Calculated properties

monoclinic ZrO2 (P21/c), Ti on Zr's site next to interstitial O, charge -1, spin 1/2, about C1 symmetry, nucleus: Zr with 8 O at 2.07 to 2.36 Å, 2.2 Å from the atom with the most spin by r2SCAN on HSE06 geometries (remark: this charge is never the stable one) → ⁹¹Zr quadrupole coupling constant C$_{Q}$ 17.7 MHz, spin-up minus spin-down electron count in the atom's Voronoi cell -0.013 electrons
ordered Hf$_{0.5}$Zr$_{0.5}$O$_{2}$ (Pc, #7), (C$_\text{O}$–Si$_\text{Hf}$) defect complex, polar orthorhombic phase, Hf and Zr in alternate (001) planes, charge +1, spin 1/2, on the O site with 2 Hf and 1 Zr at a mean 2.11 Å, about C1 symmetry, nucleus: Zr with 7 O at 2.02 to 2.87 Å and 1 C at 2.45 Å, 2.45 Å from the atom with the most spin by DD-PBE0 on HSE06 geometries (remark: the sign means little, as η is near 1) → ⁹¹Zr quadrupole coupling constant C$_{Q}$ 31.2 MHz